{"compound": "RhNiCu2", "space_group": "Fm-3m", "method": "HSE12", "calculated band gap [eV]": 0.00}
{"compound": "Ba2Zn2PSbF2", "space_group": "P4mm", "method": "vdW-DF-cx", "remark": "doubtful", "lowest optical phonon at the zone centre (negative if imaginary) [cm⁻¹]": 29.08}
{"compound": "B2 ZnMn", "method": "PET-OMat-S (machine-learned potential)", "remark": "without LO-TO splitting", "highest zone-center phonon [cm⁻¹]": 225}
{"compound": "BiN2F5", "space_group": "#71", "method": "HSEsol", "calculated smallest direct gap [eV]": 4.584}